Simulation summary

| Compound | Space group | System | Theory | Remark | Result |
|---|---|---|---|---|---|
| zinc-blende AlP | F-43m | interstitial Zn | HSE06 | a lower state may be missing; a further charge may be stable; this method missed its lab check | highest stable charge 2 e; lowest stable charge 0.00 e |
| monoclinic HfZrO₄ | P2₁ | Hf-site Cr (Cr_Hf), ordered alloy | HSE06 | a further charge may be stable; this method missed its lab check | highest stable charge 2 e |
| YAl3N4 | Cm | O on N's site, an ordered alloy, on the 2a site with 2 Al + 2 Y neighbours at a mean 1.99 Å | DD-RSH-CAM | a lower state may be missing; a further charge may be stable; this method missed its lab check | highest stable charge 1 e; lowest stable charge -1 e |
| MgO | - | Mg-site Bi (Bi_Mg) | HSE06 | - | highest stable charge 3 e; lowest stable charge -1 e |
| alpha-quartz SiO₂ | P3₂21 | Si-site P (P_Si) | DD-RSH-CAM | this method missed its lab check | highest stable charge 1 e; lowest stable charge -1 e |
| alpha-GeTe | R3m | Ge-site B (B_Ge) | r²SCAN+rVV10 with HSE06 band edges | this method missed its lab check | highest stable charge 1 e |
| 2H-WSe2 | P63/mmc | Bi on Se's site | HSE06 | not checked against measurements | highest stable charge 0.00 e; lowest stable charge -1 e |
| rutile TiO₂ | P4₂/mnm | O-site Br (Br_O) | r²SCAN with HSE06 band edges | a further charge may be stable; this method missed its lab check | highest stable charge 1 e; lowest stable charge 0.00 e |
| zinc-blende BP | - | B-site La (La_B) | r²SCAN with HSE06 band edges | - | highest stable charge 1 e; lowest stable charge 0.00 e |
| GaSb | - | W interstitial defect (Wᵢ) | r²SCAN+rVV10 with HSE06 band edges | a lower state may be missing; a charge may not be stable; a further charge may be stable | highest stable charge 2 e |
| zinc-blende GeSi | F4̄3m | Si-site Zn (Zn_Si) | DD-RSH-CAM | a further charge may be stable | highest stable charge 0.00 e; lowest stable charge -2 e |
| Si | - | substitutional Mo (Mo_Si) | r²SCAN with HSE06 band edges | a charge may not be stable; a further charge may be stable | highest stable charge 0.00 e; lowest stable charge -1 e |
| monoclinic B₄C | Cm | W interstitial defect (Wᵢ) | r²SCAN with HSE06 band edges | a lower state may be missing | highest stable charge 2 e |
| ZnSe | - | H interstitial defect (Hᵢ) | HSE06 | - | highest stable charge 1 e; lowest stable charge -1 e |
| 2H-MoS₂ | P6₃/mmc | H interstitial defect (Hᵢ) | HSE06 | not checked against measurements | highest stable charge 1 e; lowest stable charge -1 e |
| 2H-MoTe₂ | P6₃/mmc | Te-site B (B_Te) | DD-RSH-CAM | - | highest stable charge 0.00 e; lowest stable charge -1 e |
| zinc-blende InAs | F-43m | Co on In's site | r²SCAN+rVV10 with HSE06 band edges | a further charge may be stable; this method missed its lab check | highest stable charge 0.00 e; lowest stable charge -1 e |
| monoclinic HfO2 | P21/c | interstitial Si | HSE06 | a further charge may be stable; a lower state may be missing; this method missed its lab check | highest stable charge 4 e; lowest stable charge 0.00 e |
| cubic BAs | F4̄3m | As-site H (H_As) | r²SCAN with HSE06 band edges | a further charge may be stable | highest stable charge 1 e; lowest stable charge -1 e |
| rhombohedral ZnInGaO₄ | R3m | In-site Rh (Rh_In) | HSE06 | a charge may not be stable | highest stable charge 2 e |
| orthorhombic Sb₂Se₃ | Pnma | Sb-site Si (Si_Sb), Wyckoff position 4c, coordinated by 5 Se at an average distance of 2.84 Å | DD-RSH-CAM | a lower state may be missing; this method missed its lab check | highest stable charge 1 e |
| rhombohedral BaTiO₃ | - | Ba-site Ge (Ge_Ba) | r²SCAN with HSE06 band edges | a further charge may be stable | highest stable charge 2 e; lowest stable charge 0.00 e |
| beta-Si₃N₄ | P6₃/m | Si-site Pd (Pd_Si) | HSE06 | - | highest stable charge 1 e; lowest stable charge -4 e |
| Ge | - | substitutional Pd (Pd_Ge) | HSE06 | a further charge may be stable; this method missed its lab check | highest stable charge 0.00 e |
| rhombohedral Sb2Te3 | R-3m | interstitial Ru | HSE06 | a lower state may be missing; a charge may not be stable; a further charge may be stable; this method missed its lab check | highest stable charge 1 e; lowest stable charge -2 e |
| argutite (GeO₂) | - | Ge-site Mo (Mo_Ge) | DD-RSH-CAM | - | highest stable charge 2 e; lowest stable charge -1 e |
| rhombohedral YOF | R3̄m | O-site H (H_O) | HSE06 | the carriers may be the host's own; a further charge may be stable; this method missed its lab check | highest stable charge 1 e; lowest stable charge -1 e |
| 4H-SiC | - | C-site Sn (Sn_C), Wyckoff 2b site, 4-fold coordinated by Si, mean neighbour distance 1.88 Å | DD-RSH-CAM | a charge may not be stable | highest stable charge 3 e |
| InP | - | Ag interstitial defect (Agᵢ) | DD-RSH-CAM | a lower state may be missing; this method missed its lab check | highest stable charge 1 e; lowest stable charge 0.00 e |
| alpha-GeSe | Pnma | Sb on Se's site | DD-RSH-CAM | this method missed its lab check | highest stable charge 0.00 e; lowest stable charge -1 e |
| B-Nb2O5 | C2/c | interstitial B | HSE06 | a lower state may be missing; a further charge may be stable; this method missed its lab check | highest stable charge 3 e; lowest stable charge 0.00 e |
| C interstitial inside the layer of free-standing monolayer 1T-SnS₂ | - | - | dielectric-dependent range-separated hybrid r²SCAN | a charge is only barely stable | highest stable charge 2 e; lowest stable charge -2 e |